Relaxed structures from a DFT study of these cases:
- Si on Ga's site with added H near the interface of Al2O3 on GaN(0001)
- Si on Ga's site near the interface of Al2O3 on GaN(0001)

They can include metastable forms and reference structures, such as a clean host or a free molecule. Learned potentials proposed many of the starting structures, and made any amorphous part.

A periodic cell (Al52Ga74H5N75O79Si, charge +2), relaxed in HSE06:
286
Lattice="11.4785 0 0 -0.4415 11.47 0 -0.3313 -0.3754 23.6772" pbc="T T T"
N 7.857 5.492 0.043
N 0.796 10.085 0.049
N 8.738 2.454 0.127
N 2.526 4.001 0.073
N 10.953 4.779 0.133
N 6.538 0.164 0.242
N 0.335 1.683 0.204
N 4.746 6.26 0.191
N 6.958 8.549 0.16
N 3.899 9.355 0.192
N 1.681 7.055 0.263
N 10.041 7.828 0.302
N 9.156 10.888 0.295
Ga 5.16 1.477 0.672
Ga 2.156 2.192 0.702
Ga 7.35 3.734 0.678
Ga 2.546 10.623 0.746
Ga 10.474 3.002 0.78
Ga 4.31 4.459 0.755
Ga 1.225 5.235 0.804
Ga 9.572 5.997 0.805
Ga 6.557 6.744 0.78
Ga 3.476 7.567 0.83
Ga 0.34 8.35 0.838
Ga 5.663 9.82 0.831
Ga 10.966 11.333 0.807
Ga 8.297 0.725 0.859
Ga 8.68 9.082 0.888
N 5.184 1.429 2.666
N 2.112 2.188 2.677
N 10.501 2.959 2.731
N 7.393 3.716 2.68
N 4.306 4.474 2.718
N 1.227 5.246 2.748
N 6.532 6.772 2.739
N 2.542 10.61 2.712
N 10.954 11.362 2.749
N 8.288 0.679 2.786
N 9.609 6 2.757
N 3.438 7.549 2.766
N 0.353 8.316 2.775
N 8.721 9.079 2.812
N 5.647 9.84 2.77
Ga 3.433 0.922 3.339
Ga 5.64 3.2 3.331
Ga 6.506 0.172 3.363
Ga 0.353 1.684 3.357
Ga 8.723 2.473 3.369
Ga 2.549 3.96 3.358
Ga 10.94 4.736 3.384
Ga 7.839 5.482 3.362
Ga 4.765 6.256 3.353
Ga 1.673 7.026 3.385
Ga 10.053 7.787 3.381
Ga 6.957 8.552 3.402
Ga 3.868 9.344 3.371
Ga 0.797 10.099 3.394
Ga 9.178 10.87 3.396
N 6.519 0.161 5.318
N 3.424 0.909 5.309
N 0.347 1.668 5.322
N 8.737 2.45 5.331
N 5.644 3.198 5.299
N 2.542 3.957 5.325
N 10.939 4.726 5.346
N 7.847 5.49 5.322
N 4.763 6.262 5.314
N 1.667 7.013 5.339
N 10.058 7.78 5.338
N 3.867 9.332 5.332
N 0.786 10.082 5.344
N 6.971 8.559 5.351
N 9.186 10.855 5.351
Ga 8.291 0.66 5.948
Ga 5.187 1.423 5.94
Ga 4.319 4.472 5.918
Ga 6.532 6.769 5.947
Ga 3.437 7.535 5.931
Ga 0.342 8.293 5.944
Ga 5.644 9.845 5.938
Ga 2.104 2.174 5.963
Ga 10.505 2.937 5.968
Ga 7.403 3.713 5.954
Ga 1.223 5.231 5.969
Ga 9.607 5.999 5.959
Ga 8.747 9.066 5.966
Ga 2.543 10.602 5.964
Ga 10.949 11.36 5.977
N 8.302 0.641 7.907
N 5.172 1.415 7.9
N 2.096 2.165 7.937
N 10.517 2.916 7.938
N 7.408 3.71 7.918
N 4.319 4.477 7.873
N 9.604 5.995 7.928
N 6.54 6.783 7.904
N 3.43 7.53 7.895
N 0.345 8.272 7.904
N 8.776 9.056 7.935
N 5.65 9.848 7.889
N 2.524 10.584 7.94
N 1.213 5.227 7.957
N -0.51 11.333 7.951
Ga 6.525 0.168 8.524
Ga 8.735 2.422 8.534
Ga 5.63 3.196 8.507
Ga 2.574 3.948 8.512
Ga 4.773 6.26 8.48
Ga 1.672 7.024 8.507
Ga 6.986 8.584 8.506
Ga 3.891 9.322 8.483
Ga 3.421 0.897 8.557
Ga 0.344 1.633 8.605
Ga 10.897 4.71 8.557
Ga 7.839 5.499 8.559
Ga 10.081 7.758 8.552
Ga 0.77 10.022 8.565
Ga 9.194 10.853 8.562
N 4.77 6.285 10.424
N 7.023 8.636 10.449
N 3.895 9.329 10.424
N 6.512 0.214 10.466
N 3.374 0.859 10.549
N 8.736 2.428 10.477
N 5.611 3.204 10.456
N 2.592 3.96 10.477
N 10.865 4.705 10.538
N 7.819 5.52 10.538
N 1.616 7.066 10.537
N 9.234 10.856 10.517
N 0.341 1.571 10.611
N 10.22 7.744 10.562
N 0.755 9.808 10.615
Ga 1.204 5.183 10.956
Ga 3.49 7.569 11.034
Ga 2.54 10.514 11.048
Ga 5.167 1.439 11.135
Ga 10.471 2.885 11.132
Ga 7.384 3.687 11.052
Ga 4.365 4.52 11.071
Ga 6.512 6.857 11.081
Ga 8.804 9.091 11.077
Ga 5.659 9.911 11.063
Ga 8.288 0.645 11.169
Ga 2.101 2.191 11.152
Si 0.358 8.143 11.175
Ga 9.551 5.985 11.279
Ga -0.517 11.221 11.303
H 8.335 0.588 12.71
O 1.092 5.01 12.785
O 6.554 7.431 12.84
O 0.361 7.815 12.834
O 7.282 3.312 12.871
O 4.737 4.721 12.94
O 3.86 7.61 12.854
O 9.082 8.973 12.909
O 5.324 10.127 12.869
O 4.886 1.655 12.979
O 1.838 2.461 12.977
O 2.575 10.403 13.001
O 10.395 3.008 13.072
O 9.054 6.177 13.124
O -0.253 10.745 13.125
H 2.707 9.461 13.209
Al 0.518 3.585 13.749
Al 8.122 7.694 13.667
Al 5.585 3.19 13.761
Al 4.084 6.142 13.842
Al 0.88 6.389 13.834
Al 5.295 8.528 13.808
Al 8.721 2.932 13.884
Al 4.186 11.181 13.961
Al 10.454 9.289 14.131
Al 1.032 11.079 14.411
Al 2.787 2.318 14.478
O 2.462 6.225 14.659
O 3.016 0.574 14.818
O 8.669 1.376 14.772
O -0.231 5.32 14.816
O 6.954 8.697 14.837
Al 9.379 5.793 14.915
O 4.269 9.586 14.948
O 4.118 3.413 14.977
O 5.054 6.954 15.04
O 8.96 4.093 15.137
O 9.641 7.705 15.065
O 5.554 0.579 15.197
O 6.67 3.007 15.242
O 0.629 9.469 15.165
O 9.395 10.329 15.226
O 1.343 3.071 15.292
O 0.424 0.701 15.358
Al 10.131 0.573 15.46
O 7.529 6.023 15.643
Al 7.097 1.255 15.681
Al 7.933 9.695 15.952
Al 6.482 7.383 16.111
Al 7.458 4.296 16.261
Al 2.525 6.561 16.402
Al -0.075 5.238 16.635
Al 4.109 9.253 16.637
O 7.302 11.163 16.613
Al 4.73 0.906 16.741
Al 0.627 2.065 16.695
Al 4.32 3.942 16.686
O 2.679 8.268 16.747
O 10.306 1.651 16.834
O 0.797 6.768 16.759
Al 0.929 8.838 16.843
O 9.775 5.892 16.903
Al 9.559 7.654 17.051
O 7.929 8.322 17.067
O 3.834 2.338 17.305
O 5.895 4.537 17.326
O 3.193 5.214 17.302
O 5.334 8.119 17.338
O 6.298 1.538 17.352
O 10.704 8.938 17.417
O 0.189 3.731 17.483
O 4.047 10.799 17.525
O 8.51 3.904 17.744
O 1.531 1.433 18.136
Al 9.498 2.527 18.089
Al 7.233 0.367 18.178
O 1.515 9.788 18.409
Al 9.048 5.409 18.707
O 8.543 1.232 18.841
Al 3.305 2.333 19.026
O 9.648 7.214 18.975
Al 5.063 7.703 19.05
Al 10.303 9.394 19.093
Al 1.577 -0.045 19.152
Al 5.879 4.65 19.168
O 4.628 6.025 19.346
O 5.948 10.795 19.302
O -0.605 11.088 19.28
Al 0.347 3.558 19.366
O 2.173 3.717 19.357
O 10.699 5.005 19.414
Al 2.92 5.361 19.386
O 1.639 6.659 19.41
O 3.736 8.827 19.435
O 8.702 10.156 19.359
Al 4.132 10.647 19.434
O 10.604 2.284 19.472
O 3.407 0.583 19.589
Al 1.922 8.462 19.644
Al 9.934 0.582 19.732
O 4.827 3.274 19.666
O 7.516 5.21 19.698
Al -0.239 6.699 19.83
O 6.487 8.096 19.939
Al 7.154 9.663 19.885
O 0.08 8.516 20.063
O 1.592 -0.307 21.115
O 0.546 3.689 21.29
O 3.048 5.169 21.3
O 3.974 10.617 21.346
O 9.365 0.656 21.442
O 6.741 2.099 21.351
O 3.39 2.288 21.512
O 5.793 4.785 21.534
O 2.02 8.634 21.464
Al 5.25 2.951 21.558
O 8.963 3.865 21.582
O 10.758 6.329 21.556
O 7.273 9.742 21.646
Al 3.149 0.453 21.687
Al 7.592 5.132 21.655
O 8.013 6.92 21.729
O 4.824 7.638 21.746
O 10.039 9.272 21.76
Al 0.475 9.593 21.784
Al 8.347 2.147 21.925
Al 2.239 3.666 21.86
Al 10.603 4.53 21.935
Al 6.625 8.065 21.904
Al 4.476 5.899 22.017
Al 3.646 8.988 22.016
Al 9.614 7.537 22.158
Al 8.781 10.488 22.155
H 6.244 -0.244 22.9
H -0.026 1.285 22.863
H 1.35 6.709 22.922
N 5.255 2.86 23.649
N 3.088 0.51 23.652

A periodic cell (Al52Ga74H5N75O79Si, charge +1, net moment 1 μB), relaxed in HSE06:
286
Lattice="11.4785 0 0 -0.4415 11.47 0 -0.3313 -0.3754 23.6772" pbc="T T T"
N 7.854 5.498 0.046
N 0.79 10.088 0.048
N 8.734 2.458 0.126
N 2.521 4.005 0.068
N 10.949 4.783 0.13
N 6.533 0.171 0.243
N 0.33 1.687 0.203
N 4.742 6.267 0.183
N 6.955 8.556 0.158
N 3.896 9.362 0.188
N 1.677 7.061 0.263
N 10.037 7.833 0.301
N 9.15 10.894 0.287
Ga 5.153 1.483 0.673
Ga 2.153 2.196 0.7
Ga 7.346 3.739 0.679
Ga 4.304 4.466 0.75
Ga 2.541 10.627 0.745
Ga 10.47 3.007 0.779
Ga 1.221 5.238 0.801
Ga 9.57 6.002 0.805
Ga 6.552 6.751 0.777
Ga 3.473 7.573 0.825
Ga 0.336 8.355 0.838
Ga 5.659 9.826 0.831
Ga 10.961 11.336 0.805
Ga 8.293 0.73 0.859
Ga 8.677 9.088 0.886
N 5.179 1.435 2.669
N 2.108 2.195 2.676
N 10.497 2.965 2.732
N 7.39 3.723 2.682
N 4.301 4.482 2.717
N 1.223 5.253 2.747
N 6.527 6.781 2.739
N 2.537 10.616 2.713
N 10.948 11.367 2.748
N 8.284 0.685 2.787
N 9.607 6.007 2.758
N 3.433 7.557 2.764
N 0.348 8.322 2.776
N 8.717 9.086 2.812
N 5.642 9.847 2.77
Ga 3.428 0.928 3.343
Ga 5.635 3.207 3.333
Ga 6.502 0.178 3.369
Ga 0.35 1.689 3.361
Ga 8.721 2.478 3.373
Ga 2.545 3.967 3.36
Ga 10.937 4.742 3.388
Ga 7.836 5.491 3.364
Ga 4.759 6.264 3.356
Ga 1.669 7.033 3.39
Ga 10.05 7.795 3.386
Ga 6.952 8.561 3.407
Ga 3.864 9.351 3.375
Ga 0.792 10.106 3.398
Ga 9.175 10.876 3.403
N 6.514 0.167 5.322
N 3.419 0.917 5.31
N 0.344 1.673 5.326
N 8.735 2.455 5.334
N 5.64 3.207 5.3
N 2.537 3.965 5.325
N 10.937 4.733 5.349
N 7.845 5.501 5.322
N 4.757 6.273 5.316
N 1.662 7.022 5.343
N 10.055 7.79 5.342
N 3.863 9.341 5.334
N 0.781 10.09 5.346
N 6.965 8.572 5.356
N 9.182 10.864 5.357
Ga 5.181 1.43 5.948
Ga 4.313 4.482 5.923
Ga 3.43 7.548 5.944
Ga 8.284 0.665 5.961
Ga 2.101 2.181 5.973
Ga 10.504 2.943 5.976
Ga 7.402 3.722 5.955
Ga 1.221 5.239 5.979
Ga 9.606 6.008 5.967
Ga 6.527 6.779 5.951
Ga 0.34 8.303 5.96
Ga 8.743 9.074 5.976
Ga 5.634 9.855 5.957
Ga 2.538 10.611 5.975
Ga 10.948 11.366 5.993
N 8.292 0.647 7.919
N 5.167 1.425 7.901
N 2.094 2.172 7.94
N 10.517 2.923 7.943
N 7.411 3.721 7.912
N 4.312 4.49 7.872
N 9.606 6.006 7.932
N 6.536 6.794 7.903
N 3.421 7.549 7.904
N 0.345 8.285 7.917
N 8.77 9.063 7.94
N 5.636 9.86 7.909
N 2.517 10.595 7.938
N 1.212 5.235 7.964
N -0.512 11.338 7.964
Ga 8.734 2.43 8.539
Ga 5.63 3.209 8.503
Ga 2.572 3.952 8.528
Ga 4.764 6.277 8.486
Ga 1.668 7.033 8.53
Ga 6.978 8.593 8.517
Ga 3.868 9.341 8.524
Ga 6.51 0.183 8.553
Ga 3.417 0.899 8.582
Ga 0.347 1.639 8.623
Ga 10.897 4.718 8.57
Ga 7.838 5.511 8.561
Ga 10.081 7.77 8.569
Ga 0.779 10.034 8.604
Ga 9.189 10.86 8.576
N 5.623 3.23 10.435
N 4.758 6.308 10.415
N 6.486 0.235 10.503
N 3.376 0.863 10.542
N 8.739 2.433 10.478
N 2.593 3.96 10.492
N 7.823 5.535 10.532
N 7.015 8.643 10.456
N 3.866 9.356 10.46
N 9.22 10.862 10.525
N 0.344 1.577 10.625
N 10.866 4.709 10.55
N 1.604 7.063 10.554
N 10.218 7.756 10.571
N 0.753 9.821 10.637
Ga 7.391 3.702 11.044
Ga 1.205 5.181 10.977
Ga 10.474 2.887 11.143
Ga 4.372 4.536 11.066
Ga 6.5 6.857 11.085
Ga 3.475 7.591 11.078
Ga 8.796 9.095 11.095
Ga 5.641 9.911 11.063
Ga 8.276 0.655 11.177
Ga 5.131 1.49 11.168
Ga 2.119 2.177 11.18
Si 0.36 8.154 11.204
Ga 2.53 10.537 11.23
Ga 9.552 5.996 11.288
Ga -0.525 11.222 11.315
H 2.27 8.817 12.601
H 8.332 0.602 12.717
O 1.112 4.984 12.807
O 6.589 7.398 12.844
O 7.315 3.348 12.863
O 4.786 4.764 12.908
O 3.932 7.497 12.868
O 0.287 7.771 12.858
O 9.077 8.97 12.923
O 5.3 10.026 12.868
O 4.764 1.92 12.95
O 1.85 2.413 13.01
O 10.408 2.993 13.083
O 9.065 6.162 13.134
O -0.271 10.718 13.119
O 2.533 10.852 13.106
Al 5.608 3.291 13.742
Al 8.14 7.68 13.68
Al 0.548 3.54 13.758
Al 5.301 8.425 13.811
Al 8.726 2.925 13.892
Al 4.073 6.067 13.901
Al 0.867 6.365 13.854
Al 4.154 10.957 13.963
Al 10.473 9.296 14.133
Al 1.116 11.095 14.345
Al 2.888 2.357 14.473
O 2.444 6.221 14.695
O 8.664 1.362 14.764
O -0.246 5.312 14.828
O 6.958 8.656 14.847
Al 9.379 5.774 14.923
O 5.561 0.509 15.024
O 4.134 3.573 14.986
O 4.27 9.465 14.973
O 5.075 6.879 15.072
O 9.647 7.69 15.08
O 3.092 0.708 15.197
O 6.673 3.007 15.216
O 8.975 4.071 15.155
O 0.645 9.504 15.174
O 9.399 10.319 15.237
O 0.448 0.733 15.258
O 1.395 3.107 15.297
Al 10.158 0.568 15.406
Al 7.04 1.213 15.609
O 7.546 5.999 15.651
Al 7.928 9.681 15.949
Al 6.493 7.354 16.129
Al 7.46 4.272 16.265
Al 2.49 6.553 16.438
Al 4.524 0.87 16.516
Al 0.667 2.053 16.649
Al -0.086 5.213 16.638
O 7.244 11.131 16.577
Al 4.327 3.972 16.715
Al 4.101 9.216 16.668
O 10.345 1.616 16.802
O 0.772 6.741 16.788
O 2.655 8.254 16.795
Al 0.928 8.884 16.846
O 9.767 5.873 16.927
Al 9.57 7.643 17.048
O 7.938 8.309 17.076
O 6.163 1.487 17.218
O 3.81 2.38 17.287
O 5.908 4.548 17.347
O 3.19 5.234 17.364
O 5.337 8.091 17.356
O 10.705 8.937 17.426
O 0.175 3.704 17.48
O 4.01 10.792 17.48
O 8.505 3.878 17.747
Al 9.495 2.487 18.035
Al 7.125 0.388 18.095
O 1.516 1.435 18.136
O 1.506 9.806 18.426
Al 9.055 5.388 18.703
O 8.494 1.196 18.752
Al 3.296 2.33 18.983
O 9.658 7.208 18.985
Al 5.06 7.7 19.067
Al 10.29 9.379 19.103
Al 1.549 -0.034 19.162
Al 5.88 4.651 19.184
O 5.913 10.814 19.276
O -0.628 11.082 19.284
Al 0.327 3.517 19.354
O 2.159 3.702 19.379
O 10.701 4.987 19.429
Al 2.913 5.352 19.377
O 4.631 6.025 19.384
O 1.636 6.658 19.426
O 3.729 8.83 19.425
O 8.693 10.149 19.383
Al 4.099 10.662 19.384
O 10.553 2.26 19.454
O 3.385 0.596 19.59
Al 1.917 8.463 19.642
Al 9.872 0.551 19.691
O 4.818 3.277 19.668
O 7.522 5.208 19.704
Al -0.235 6.689 19.83
O 6.483 8.119 19.946
Al 7.122 9.701 19.881
O 0.077 8.515 20.075
O 1.577 -0.297 21.121
O 0.528 3.65 21.295
O 3.037 5.166 21.303
O 3.964 10.624 21.331
O 9.33 0.656 21.417
O 6.732 2.104 21.352
O 3.398 2.288 21.536
O 5.791 4.786 21.536
O 2.019 8.642 21.464
Al 5.237 2.951 21.554
O 8.955 3.867 21.589
O 10.757 6.325 21.56
O 7.246 9.765 21.648
Al 3.147 0.457 21.677
Al 7.59 5.137 21.654
O 8.007 6.928 21.731
O 4.818 7.646 21.744
Al 2.231 3.657 21.845
O 10.027 9.273 21.763
Al 0.468 9.596 21.778
Al 8.338 2.149 21.921
Al 10.599 4.524 21.925
Al 6.62 8.078 21.896
Al 4.47 5.903 22.003
Al 3.644 9.002 22.008
Al 8.767 10.493 22.144
Al 9.611 7.537 22.154
H 6.24 -0.238 22.902
H -0.028 1.292 22.861
H 1.345 6.713 22.922
N 3.084 0.513 23.652
N 5.253 2.865 23.655

A periodic cell (Al52Ga74H5N75O79Si), relaxed in HSE06:
286
Lattice="11.4785 0 0 -0.4415 11.47 0 -0.3313 -0.3754 23.6772" pbc="T T T"
N 7.858 5.499 0.045
N 0.793 10.089 0.043
N 8.738 2.459 0.123
N 2.524 4.006 0.069
N 10.953 4.785 0.127
N 6.536 0.173 0.241
N 0.333 1.69 0.199
N 4.746 6.267 0.179
N 6.958 8.556 0.156
N 3.901 9.364 0.185
N 1.681 7.063 0.259
N 10.041 7.834 0.295
N 9.153 10.895 0.282
Ga 5.156 1.485 0.675
Ga 2.157 2.198 0.7
Ga 7.351 3.741 0.682
Ga 2.544 10.629 0.743
Ga 10.473 3.011 0.779
Ga 4.307 4.468 0.752
Ga 1.224 5.241 0.8
Ga 9.574 6.004 0.804
Ga 6.555 6.752 0.779
Ga 3.478 7.575 0.823
Ga 0.339 8.358 0.836
Ga 5.663 9.828 0.831
Ga 10.963 11.339 0.801
Ga 8.297 0.732 0.858
Ga 8.681 9.089 0.884
N 5.184 1.444 2.667
N 2.111 2.203 2.672
N 10.499 2.975 2.729
N 7.394 3.733 2.683
N 4.305 4.491 2.716
N 1.225 5.261 2.744
N 6.531 6.789 2.74
N 2.541 10.623 2.708
N 10.949 11.376 2.743
N 8.286 0.694 2.784
N 9.609 6.016 2.755
N 3.437 7.564 2.759
N 0.351 8.331 2.77
N 8.72 9.094 2.807
N 5.647 9.855 2.768
Ga 3.431 0.938 3.343
Ga 5.638 3.217 3.338
Ga 6.504 0.186 3.372
Ga 0.352 1.7 3.359
Ga 8.722 2.486 3.377
Ga 2.548 3.976 3.363
Ga 10.938 4.753 3.392
Ga 7.84 5.501 3.372
Ga 4.763 6.273 3.362
Ga 1.672 7.042 3.39
Ga 10.053 7.804 3.388
Ga 6.956 8.57 3.414
Ga 3.868 9.358 3.376
Ga 0.795 10.115 3.397
Ga 9.175 10.883 3.404
N 6.514 0.18 5.322
N 3.423 0.934 5.303
N 0.345 1.695 5.316
N 8.735 2.469 5.334
N 5.643 3.223 5.301
N 2.54 3.979 5.322
N 10.936 4.752 5.347
N 7.851 5.518 5.327
N 4.76 6.288 5.316
N 1.665 7.035 5.335
N 10.058 7.806 5.336
N 3.867 9.353 5.327
N 0.782 10.107 5.338
N 6.97 8.586 5.359
N 9.177 10.876 5.351
Ga 4.315 4.498 5.932
Ga 11.385 -0.084 5.982
Ga 8.283 0.679 5.968
Ga 5.184 1.446 5.955
Ga 2.103 2.196 5.974
Ga 10.504 2.963 5.979
Ga 7.405 3.74 5.964
Ga 1.222 5.255 5.983
Ga 9.612 6.033 5.986
Ga 6.529 6.794 5.963
Ga 3.43 7.562 5.952
Ga 0.343 8.317 5.964
Ga 8.751 9.085 5.992
Ga 5.636 9.867 5.967
Ga 2.543 10.626 5.971
N -0.087 -0.095 7.933
N 8.285 0.668 7.921
N 5.17 1.448 7.903
N 2.094 2.191 7.936
N 10.512 2.95 7.94
N 7.413 3.748 7.917
N 4.314 4.509 7.876
N 9.617 6.043 7.947
N 6.537 6.813 7.909
N 3.417 7.565 7.902
N 0.355 8.308 7.902
N 5.637 9.876 7.914
N 2.526 10.619 7.918
N 1.212 5.249 7.953
N 8.782 9.077 7.95
Ga 8.732 2.452 8.545
Ga 5.632 3.232 8.516
Ga 2.57 3.972 8.534
Ga 4.761 6.301 8.502
Ga 1.66 7.049 8.55
Ga 6.987 8.613 8.531
Ga 3.862 9.357 8.536
Ga 6.504 0.2 8.566
Ga 3.418 0.915 8.588
Ga 0.342 1.663 8.616
Ga 10.899 4.743 8.581
Ga 7.849 5.54 8.575
Ga 10.119 7.804 8.636
Ga 0.771 10.072 8.576
Ga 9.187 10.879 8.579
N 5.628 3.253 10.447
N 4.754 6.333 10.425
N 6.474 0.252 10.516
N 3.381 0.884 10.54
N 8.732 2.456 10.48
N 2.593 3.974 10.493
N 7.843 5.568 10.541
N 1.613 7.038 10.536
N 7.024 8.663 10.465
N 3.861 9.37 10.464
N 0.734 9.939 10.524
N 9.201 10.888 10.526
N 0.334 1.613 10.612
N 10.862 4.73 10.555
N 10.294 7.818 10.624
Ga 1.2 5.198 10.986
Ga 10.468 2.915 11.142
Ga 7.399 3.738 11.055
Ga 4.369 4.562 11.069
Ga 6.498 6.877 11.079
Ga 3.438 7.614 11.112
Ga 8.832 9.099 11.101
Ga 5.634 9.919 11.07
Ga 8.268 0.674 11.177
Ga 5.116 1.513 11.179
Ga 2.116 2.19 11.166
Ga 2.496 10.534 11.228
Ga 9.591 6.07 11.298
Ga -0.524 11.242 11.27
Si 0.575 8.277 11.367
H 1.839 8.737 12.155
H 8.32 0.638 12.717
O 1.103 4.983 12.821
O 6.556 7.386 12.847
O 7.313 3.352 12.872
O 4.779 4.773 12.915
O 3.909 7.495 12.89
O 9.028 8.962 12.938
O 5.292 10.015 12.878
O 4.728 1.957 12.967
O 1.849 2.412 12.998
O 0.091 7.708 13.002
O 10.408 2.985 13.085
O 9.018 6.137 13.144
O -0.256 10.642 13.068
O 2.534 10.884 13.097
Al 5.608 3.31 13.749
Al 8.107 7.66 13.67
Al 0.555 3.525 13.76
Al 5.274 8.409 13.808
Al 8.731 2.908 13.888
Al 4.05 6.065 13.909
Al 0.827 6.341 13.897
Al 4.134 10.935 13.966
Al 10.505 9.183 14.078
Al 1.106 11.051 14.296
Al 2.925 2.337 14.433
O 2.424 6.196 14.715
O 8.674 1.342 14.761
O -0.272 5.258 14.846
Al 9.354 5.751 14.918
O 6.944 8.628 14.857
O 5.572 0.482 15.009
O 4.136 3.581 14.993
O 4.249 9.447 14.98
O 5.056 6.859 15.092
O 9.63 7.646 15.103
O 0.455 0.711 15.202
O 3.116 0.71 15.211
O 6.667 2.985 15.222
O 8.963 4.045 15.167
O 0.667 9.492 15.178
O 9.428 10.267 15.214
O 1.414 3.082 15.295
Al 10.169 0.517 15.379
Al 7.047 1.186 15.594
O 7.529 5.969 15.674
Al 7.951 9.649 15.929
Al 6.484 7.335 16.132
Al 7.457 4.241 16.278
Al 4.528 0.853 16.502
Al 2.473 6.523 16.453
Al 0.684 2.011 16.616
Al -0.111 5.17 16.643
O 7.265 11.102 16.559
Al 4.328 3.96 16.718
Al 4.091 9.192 16.671
O 10.368 1.552 16.791
O 0.761 6.682 16.808
O 2.644 8.224 16.824
Al 0.935 8.902 16.847
O 9.752 5.848 16.957
Al 9.574 7.623 17.038
O 7.942 8.296 17.084
O 6.173 1.453 17.208
O 3.83 2.368 17.297
O 5.909 4.524 17.362
O 3.194 5.217 17.387
O 5.334 8.079 17.364
O 10.718 8.912 17.431
O 0.14 3.655 17.48
O 4.009 10.774 17.481
O 8.512 3.841 17.759
Al 9.532 2.461 18.01
Al 7.147 0.36 18.075
O 1.525 1.407 18.118
O 1.517 9.801 18.432
O 8.512 1.175 18.732
Al 9.06 5.365 18.701
Al 3.306 2.318 18.981
O 9.669 7.205 19.004
Al 5.062 7.689 19.071
Al 10.287 9.346 19.107
Al 1.549 -0.044 19.16
Al 5.885 4.639 19.189
O 5.922 10.802 19.267
O -0.624 11.054 19.29
Al 0.327 3.494 19.352
O 2.157 3.682 19.378
O 10.709 4.971 19.435
Al 2.919 5.335 19.371
O 4.637 6.015 19.397
O 1.646 6.646 19.436
O 3.736 8.822 19.435
O 8.696 10.132 19.389
Al 4.105 10.656 19.375
O 10.564 2.232 19.456
O 3.391 0.59 19.596
Al 1.925 8.452 19.642
Al 9.876 0.53 19.685
O 4.819 3.27 19.681
O 7.528 5.197 19.706
Al -0.225 6.676 19.827
Al 7.124 9.687 19.877
O 6.486 8.105 19.95
O 0.089 8.505 20.082
O 1.582 -0.3 21.122
O 0.531 3.634 21.299
O 3.041 5.153 21.303
O 3.974 10.621 21.331
O 9.329 0.648 21.413
O 6.735 2.099 21.356
O 3.402 2.282 21.544
O 5.798 4.781 21.54
O 2.026 8.639 21.466
Al 5.24 2.947 21.559
O 8.96 3.861 21.589
O 10.765 6.317 21.56
O 7.246 9.759 21.645
Al 3.154 0.452 21.672
Al 7.595 5.132 21.654
O 8.011 6.922 21.731
O 4.822 7.641 21.747
Al 2.234 3.648 21.846
O 10.029 9.267 21.759
Al 0.473 9.591 21.772
Al 8.343 2.143 21.918
Al 10.605 4.518 21.922
Al 6.624 8.072 21.897
Al 4.473 5.898 21.998
Al 3.651 9 22.005
Al 9.618 7.53 22.149
Al 8.768 10.486 22.139
H 6.242 -0.236 22.899
H -0.024 1.297 22.858
H 1.349 6.715 22.918
N 3.088 0.513 23.651
N 5.257 2.867 23.656
